First-principles data

clean α-Al<sub>2</sub>O<sub>3</sub>(1-102) slab, O atom (bonded to C, and to Al of the surface; accepting an H bond from O) of intact adsorbed acetylacetone (enol), θ = 0.82 nm⁻² by r²SCAN ΔSCF on r²SCAN+rVV10 geometries (remark: not checked against measurements; at best metastable, as a reacted form is lower) -> O 1s XPS chemical shift from O bound to C in gas-phase acetylacetone (Hacac) 1.07 eV, initial-state part of the O 1s shift (relative to O bonded to C in gaseous Hacac) 2.04 eV, final-state shift ΔE<sub>f</sub> of the O 1s level relative to O bonded to C in gaseous 2,4-pentanedione -0.97 eV
reaction Ni(dmap)2(g) + 2 AlH(CH3)2(g) → Ni(s) + 2 Al(dmap)(CH3)2(g) + H2(g), dmap: 1-dimethylamino-2-propoxide by optB88-vdW//rev-vdW-DF2 (remark: this method missed its lab check, putting depositions too far uphill) -> E<sub>elec</sub>(products) − E<sub>elec</sub>(reactants) -4.96 eV, free energy change of the reaction at 200 °C, 1 bar of each gas -4.60 eV, free energy change of the reaction at 300 °C, 1 bar of each gas -4.54 eV, free energy change of the reaction at 400 °C, 1 bar of each gas -4.49 eV
Si(111), with one H on each top Si atom, surface Si atom (bonded to H and 2 Si, and to S of the adsorbate; 0.3 Å above the adsorbate-free surface's top heavy atom) beside adsorbed atomic S, coverage 0.87 per nm² by r²SCAN on r²SCAN+rVV10 geometries (remark: at best metastable, as a reacted form is lower; a bond of the surface opens) -> ground-state QTAIM charge of Si 1.23 e, final-state Bader charge of Si, including the core-hole charge -0.02 e
low quartz (O<sub>2</sub>Si), S atom occupying an O lattice site next to a F atom occupying an O lattice site, charge 0, spin 1/2, about C1 symmetry, nucleus: Si with 2 O at 1.62 to 1.64 Å and 1 S at 2.11 Å, with the most spin by DD-PBE0 on HSE06 geometries (remark: this charge is never the stable one) -> integrated spin magnetization in the atom's Voronoi volume 0.603 electrons
pristine AlN(10-10), surface N atom (bonded to 3 Al, and to Zr of the adsorbate; 0.1 Å above the adsorbate-free surface's top heavy atom) beside reacted ZrCp(NMe2)3 (split into C9H17N2Zr (on Al and N) and C2H6N (on Al)), θ = 0.59 nm⁻² by PBEsol ΔSCF on r²SCAN+rVV10 geometries (remark: its lab check passed, but had no case like this; other products may be lower) -> BE(N 1s) relative to E<sub>vac</sub> of the surface prior to adsorption (single-line experimental calibration) 401.75 eV, N 1s core-level shift with respect to the substrate line 0.40 eV
4H-CSi, Ir atom occupying a Si lattice site, 4H polytype, charge 0, spin 1/2, on the hexagonal site of Si, about Cs symmetry, nucleus: Si with 4 C at 1.88 to 1.89 Å, 3.11 Å from the atom with the most spin by DFT-HSE06 (remark: the isotropic part lacks core polarization) -> ²⁹Si principal hyperfine coupling constant (smallest in magnitude) -26.8 MHz, ²⁹Si principal hyperfine coupling constant (intermediate in magnitude) -27.2 MHz, ²⁹Si A-tensor eigenvalue of greatest magnitude -31.5 MHz
Mn-doped Σ7 (321)[-111] symmetric tilt grain boundary in bcc Mo, solute on the Mo site 1.8 Å away from the interface plane, boundary area of 0.93 nm² per solute atom by DFT-r2SCAN (remark: this method missed its lab check) -> segregation energy relative to a substitutional site in bulk Mo (negative = favorable segregation) -0.36 eV
I adatom on I-precovered (5.6 per nm²), Si-terminated tetragonal MoSi<sub>2</sub>(112), slab area 1.24 × 10⁻¹⁴ cm² per cell by RPBE//rev-vdW-DF2 (remark: the same calculation in rev-vdW-DF2 missed its lab check on clean surfaces; the surface itself rearranges; the layer rearranges into a higher form than its reference, and a lower one may exist) -> adsorbate binding energy (negative = attractive) -0.69 eV, ΔΔE_ads vs. clean surface (positive = weaker binding) 1.63 eV
elementary step CHCHCCHCCH* + O* → CHCHCCHCC* + OH* on Ir(100) by r²SCAN+rVV10//rev-vdW-DF2 (remark: the same calculation in rev-vdW-DF2 missed its lab check) -> E<sub>a</sub> relative to separately adsorbed reactants 1.10 eV
rutile-phase TiO<sub>2</sub> containing 2 Y and 1 W in place of Ti atoms per 16 formula units, most stable configuration found, cell and ions fully relaxed, P1 symmetry, ideal rutile axes (a ≤ b) by DFT (LDA) (remark: the same calculation in PBEsol on the r2SCAN+rVV10 structure missed its lab check; the rutile cell can't hold a distortion that may lower it) -> high-frequency dielectric constant along a 6.84, ε^∞_bb 6.79, c-axis electronic dielectric constant 7.65
aqueous conversion of [Au(C2H6NO)(H2O)2]²⁺ (square planar, singlet, ligand bound by 1 alcohol O and 1 amine N) to [Au(C2H7NO)(OH)(H2O)2]²⁺ (square planar, singlet, ligand bound by 1 amine N, protonated at alcohol O), balanced by liquid water; ligand, in any protonation state: ethanolamine by ωB97M-V/SMD//B3LYP-D4 with no outer waters (remark: not checked against measurements) -> ΔG⦵ at 25 °C 11.3 kJ mol⁻¹
scission of the silicon–oxygen bond of Si(OH)<sub>3</sub>-OB(OH)<sub>2</sub>, a cluster model of borosilicate glass, by HF plus H<sub>3</sub>PO<sub>4</sub> in water, extra explicit H2O: 3, etchant: 1 mol/L, preassociated, mechanism: associative by ωB97M-V/SMD//B3LYP-D4 (remark: this method missed its lab check) -> Gibbs free energy of the reactant complex relative to the separated reactants at 25 °C 21.1 kJ mol⁻¹, first transition-state Gibbs energy referenced to infinitely separated reactants (silicon–fluorine bond formation and 2 hydrogen transfers, 25 °C) 63.9 kJ mol⁻¹, Gibbs free energy at 25 °C of adduct intermediate Int1 referenced to the infinitely separated reactants 18.7 kJ mol⁻¹, Gibbs free energy of the second transition state (H transfer) relative to the separated reactants at 25 °C 32.4 kJ mol⁻¹, G(INT2, adduct) − G(separated reactants) at 25 °C 20.6 kJ mol⁻¹, Gibbs energy ΔG at 25 °C of the third intermediate (an adduct) referenced to infinitely separated reactants 19.9 kJ mol⁻¹
bixbyite In<sub>2</sub>O<sub>3</sub> [#206], Re atom occupying an In lattice site, charge +4, on the In site with 6 O at 2.13 to 2.23 Å, atom: O with 1 Re at 1.83 Å and 3 In at 2.38 to 2.49 Å, 1.8 Å from the defect by DFT-r2SCAN -> O Bader charge q (ground state) -1.04 e, defect-induced change in the Bader charge on oxygen 0.25 e
aniline adsorbed on amorphous Si3N4 with 4.3 F and 4.3 NH per nm², not dissociated, surface concentration 0.86E14 cm-2 by r²SCAN+rVV10 (remark: one small patch, and a learned potential made the glass; the surface is metastable, as it has a lower form) -> net charge of the adsorbed species by Bader partitioning 0.05 e, adsorption-induced vacuum level shift -0.62 eV
rutile O<sub>2</sub>Ti, Ta atom occupying a Ti lattice site, charge 0, spin 1/2, about C2v symmetry, nucleus: Ti with 6 O at 1.92 to 2.00 Å, 3.56 Å from the atom with the most spin, mean of 2 alike by PBEsol on HSE06 geometries (remark: not checked against measurements; the defect's images may have set the spin's place) -> quadrupole coupling constant eQV_zz/h for titanium-47 -12.0 MHz
wurtzite GaN [#186], Rh atom occupying a Ga lattice site, charge +1, spin 1/2, about C1 symmetry, nucleus: Ga with 4 N at 1.93 to 1.98 Å, 3.25 Å from the atom with the most spin by DFT-HSE06 -> e²qQ/h for ⁶⁹Ga 12.9 MHz, nuclear quadrupole coupling asymmetry η 0.23, integrated spin magnetization in the atom's Voronoi volume 0.007 electrons, net s-electron spin within the atom's projector augmented-wave sphere 0.002 electrons, p-orbital spin population in the atom's PAW sphere 0.003 electrons, atomic d spin population ρ<sub>d</sub> (PAW sphere) 0.002 electrons
V [Im-3m], interstitial B, most stable site, B next to 6 V by DFT-r2SCAN (remark: run without spin, though r2SCAN would give the crystal moments) -> minimum B-V distance 2.00 Å, shortest distance from B to any V site of the undistorted host lattice 1.49 Å
bare CoSi2(111), ending in a Si-Co-Si trilayer, C atom (bonded to H and 2 C, and to Si and Co of the surface) of intact adsorbed NiCp2, coverage 0.91 per nm² by r²SCAN+rVV10 (remark: partly dissociated, with a bond stretched by over 18%) -> C-H bond distance 1.18 Å, lower end of the C–C bond-length range 1.46 Å, max. C-C bond distance 1.48 Å, interatomic distance of the C-Si bond (adsorbate to substrate) 2.00 Å, interatomic distance of the C-Co bond (adsorbate to substrate) 2.19 Å, height above the topmost non-hydrogen atom of the adsorbate-free surface 1.5 Å
step CH<sub>3</sub>CH<sub>2</sub>I* → CH<sub>2</sub>CH<sub>2</sub>I* + H* on hfac-precovered Rh(111) (1.3 hfac/nm²), 1.57 nm² cell, hfac: hexafluoroacetylacetonate by RPBE//rev-vdW-DF2 (remark: not checked against measurements; an adsorbed state may be short-lived) -> energy change of the surface reaction, each species adsorbed on its own 0.39 eV
cobalt silicide (CoSi) [#198], freestanding [110]-oriented nanowire, 1.35 nm in diameter,, 84 atoms per unit cell, composition Co<sub>42</sub>Si<sub>42</sub> by DFT-r2SCAN -> bond deficit of the ideal cut normalised to the bulk bond count (r<sub>cut</sub> = 2.75 Å) 18 %, share of atoms with fewer nearest neighbours than in the bulk (ideal cut) 57 %
Ga-Zn-O in the amorphous phase (Ga:Zn at. ratio 2:1), O atom (bonded to 1 Ga and 2 Zn; 2.78 Å from the defect) at an O vacancy holding two H (charge +2; as one H on metal and a hydroxyl; the missing O was bonded to 2 Ga and 1 Zn; nearest metals Ga at 1.8 Å, Ga at 1.9 Å, Zn at 3.2 Å, Ga at 3.4 Å and Ga at 3.5 Å) by DFT-r2SCAN (remark: such values missed their lab check; a learned potential made the glass) -> ¹⁷O NMR quadrupolar coupling parameter C_Q 4.83 MHz, asymmetry parameter of the nuclear quadrupole interaction 0.75
the gas-phase protolysis Pt(acac)2 + H2O2 → Pt(acac)(OOH) + Hacac, Hacac: acetylacetone (enol), acac: acetylacetonate by PBE0-D3(BJ)//ωB97X-D3(BJ) (remark: the same calculation in ωB97M-V missed its lab check on transition metals' reaction enthalpies) -> 298 K reaction enthalpy 129.0 kJ mol⁻¹
oxidation of the Si–Ge bond in the SiGe cluster model Si(OH)<sub>3</sub>-GeH<sub>3</sub> by ClO⁻ in water, 3 extra explicit waters, c(etchant) = 1 mol/L, oxidation in one step by LC-ωPBE-D3(BJ)/SMD//B3LYP-D4 (remark: this method missed its lab check; only the oxidant's O transfer was searched, and its Cl transfer may be much faster; ωB97M-V's barriers for Ge and SiGe are far above those from measured etch rates) -> overall free-energy barrier ΔG‡ (25 °C, largest climb from the reactants or any earlier minimum) 44.8 kJ mol⁻¹, per-bond log10 TST rate (rate in s⁻¹) for 1 M etchant at T = 25 °C 4.9
W on Ga's site near the interface of amorphous SiO2 on amorphous InGaZnO4, 0.3 Å into the amorphous InGaZnO4 from interface 1 by DFT-HSE06 (remark: one site in one model; the glass itself may hold the carrier) -> (+3/+2) charge transition level above the a-InGaZnO<sub>4</sub> VBM 2.01 eV, (+2/+1) charge transition level above the a-InGaZnO<sub>4</sub> VBM 2.52 eV
dangling bond of Ge3≡Ge• type near the Ge(001)/Al<sub>2</sub>O<sub>3</sub> interface, 0.7 Å into the Ge from interface 1, the upper (001) face of Ge against Al2O3, total charge 0, reaction: among the atoms of Ge-H + HF, a step that breaks Ge-F, Ge-H, Ge-O, Al-O, O-Al and O-H and forms Ge-O, Ge-O, Ge-F, Al-O, Al-O, Al-F and H-H by DFT-r2SCAN (remark: one path at one site in one model; a more direct path may be much lower; an end point may not be fully relaxed; may include a change elsewhere in the stack; more than one step, with one saddle converged; the path dips below its start; not checked against measurements) -> ΔE‡ (forward) 1.28 eV
rutile GeO<sub>2</sub> [#136], Mo atom occupying a Ge lattice site, charge 0, spin 1, about D2h symmetry, nucleus: Ge with 6 O at 1.86 to 1.92 Å, 2.92 Å from the atom with the most spin, mean of 2 alike by DFT-HSE06 (remark: the isotropic part lacks core polarization) -> smallest-magnitude principal value of the ⁷³Ge hyperfine tensor -20.1 MHz, germanium-73 hyperfine tensor eigenvalue with the middle absolute value -20.1 MHz, principal component of A(⁷³Ge) with the largest absolute value -20.9 MHz
zinc indium gallium oxide (ZnInGaO<sub>4</sub>) [#160], As atom occupying a Zn lattice site, ordered approximant, net defect charge +3 e, 1×10²⁶ defects/m³, e-ph scattering omitted by r²SCAN + T-matrix and Boltzmann transport (remark: this method missed its lab check on dopants that give free carriers; the defect's scattering is probably a little low; the real, disordered material conducts heat much less well) -> average rate of phonon scattering by defects at 0.5 THz 0.11 ns⁻¹, average rate of phonon scattering by defects at 1 THz 2.7 ns⁻¹
hydroxyl-covered monoclinic HfO<sub>2</sub>(001) with a bridging OH density of 7.6 × 10¹⁴ cm⁻², N atom (in C12H29N3Ta; bonded to 2 C and Ta) of the adsorbed product of the step O-H* + Ta(NtBu)(NEt2)3 → O-Ta(NtBu)(NEt2)2* + HNEt2, θ = 0.95 nm⁻² by HSE06 ΔSCF on r²SCAN+rVV10 geometries (remark: not checked against measurements; the product may have lower forms) -> N 1s core-level shift relative to N bonded to 2 C and Ta in gas-phase Ta(NtBu)(NEt2)3 -0.27 eV
interstitial H in amorphous In-W-O with an In/W atomic ratio of 14/1, S2 (156-atom structural model) by DD-PBE0 + transition-state theory with r²SCAN prefactors (remark: a learned potential made the glass; the activation energy is too high, to judge by measurements on In-Ga-Zn oxides) -> E<sub>a</sub> from an Arrhenius fit of the defect diffusivity over 100–400 °C, charge state +1 1.00 eV, log10 of the Arrhenius prefactor of the diffusivity in cm²/s for charge +1 between 100 and 400 °C -1.2
Ga-doped InP (F-43m, 6.1×10²⁰ cm⁻³, 3.12% of In sites substituted), periodically arranged neutral impurities, cell dimensions from r2SCAN+rVV10 for the undoped crystal, no spin-orbit interaction by LAK on r²SCAN geometries (remark: not checked against measurements) -> number of mobile carriers per dopant in the bands of the host 0.00
Ge(100)-(2×1) with one Cl on each dimer atom and adsorbed HCOOH, not dissociated, surface concentration 0.78E14 cm-2 by HSE06-D3//r²SCAN+rVV10 (remark: not checked against measurements) -> electronic adsorption energy ΔE<sub>ads</sub>, exothermic negative -0.45 eV
molybdenite (MoS<sub>2</sub>) [#194], H interstitial defect next to an O atom occupying a S lattice site, 2H polytype, at the measured lattice, charge 0, Cs symmetry, local vibrational mode: the 4th highest of 4 by DFT-r2SCAN (remark: may lie within the host's longitudinal optical band) -> harmonic frequency ω 495 cm⁻¹, harmonic vibrational frequency of the deuterated defect (H → D) 489 cm⁻¹, ω<sub>harm</sub> (¹⁶O→¹⁸O at defect O) 481 cm⁻¹